DFT results

ordered InP0.6As0.4 in No. 8, neutral As vacancy (site 2 of 2), 30 atoms per supercell; PBE (remark: doubtful); net spin moment of the cell 0.031 μB; largest spin moment on one atom 0.003 μB